First-principles data

Formula, System, Functional, Remark, Result
a Si dangling bond (backed by two C and one O) near the interface of SiO2 on 3C-SiC(001), "0.8 Å into the 3C-SiC from interface 1, total charge 0, reaction: Si• + H2O → Si-OH + H", RPBE + transition-state theory with a kT/h prefactor, "one path at one site in one model; the bonds that change differ from those named; a higher saddle may be missing; more than one step, with one saddle converged; not checked against measurements", log10 of the zero-point-corrected forward rate per second (at 125 °C) -16.4; log10 of the zero-point-corrected forward rate per second (at 400 °C) -4.2
two-Si-backed N dangling-bond trap near Si₃N₄ on polar-face Al₀.₂₅Ga₀.₇₅N, "2.7 Å into the amorphous Si3N4 from interface 1, the metal face, (0001), of Al0.25Ga0.75N against Si3N4, total charge +1, reaction: among the atoms of N-H + H on an anion, a step that breaks Al-H, N-H and N-H and forms H-H and N-H", HSE06 + transition-state theory with a kT/h prefactor, one path at one site in one model; a more direct path may be much lower; not checked against measurements, log10 of the zero-point-corrected forward rate per second (at 125 °C) -14.5; log10 of the zero-point-corrected forward rate per second (at 400 °C) -3.1; log10 of the zero-point-corrected reverse rate per second (at 125 °C) -14.1; log10 of the zero-point-corrected reverse rate per second (at 400 °C) -2.8
O vacancy in the vicinity of the a-SiO₂/a-HfO₂ interface (model no. 2), "1.2 Å into the amorphous SiO2 from interface 1, total charge 0, reaction: Si-Si + HF → Si-F + H-Si", HSE06 + transition-state theory with a kT/h prefactor, one path at one site in one model; an end point may not be fully relaxed; may include a change elsewhere in the stack; the reactants have a lower arrangement; not checked against measurements, log10 of the zero-point-corrected forward rate per second (at 125 °C) -6.8; log10 of the zero-point-corrected forward rate per second (at 400 °C) 1.5
SiO₂ on Si₀.₇₅Ge₀.₂₅(110) strained to the silicon lattice, "Si dangling bond (backed by three Si, a centre of the Pb family) near the interface, 0.9 Å into the Si0.75Ge0.25 from interface 1, total charge 0, reaction: Si-H + HF → Si-F + H2", HSE06 + transition-state theory with a kT/h prefactor, one path at one site in one model; not checked against measurements, log10 of the zero-point-corrected forward rate per second (at 125 °C) -7.0; log10 of the zero-point-corrected forward rate per second (at 400 °C) 1.4; log10 of the zero-point-corrected reverse rate per second (at 125 °C) -15.7; log10 of the zero-point-corrected reverse rate per second (at 400 °C) -3.8